Calculated properties

Task: estimate the PET-OMat-S (machine-learned potential) result for MoWC [P2_12_12].
Answer: G_Hill 147.0 GPa and E_Hill 380.3 GPa